With PBE+D3(BJ), we obtain for wurtzite indium(III) nitride(11-20) surface (3.6 Å thin film) an E_vac − E_CBM of 4.41 eV. Experiment gives InN (P63mc) an electron affinity of 5.8 eV.
With PBE0@PBE, we obtain for a freestanding sheet of Sb2Se2Te [No. 160] (3 ML) (remark: doubtful) an E_vac − E_CBM of 5.04 eV.